PBEsol predicts that AlAgSeS (space group I2$_{1}$2$_{1}$2$_{1}$, #24) (SL with (m, n) = (1, 1)) (remark: doubtful) has a hole mass (harmonic mean over directions) of 0.527 m_e.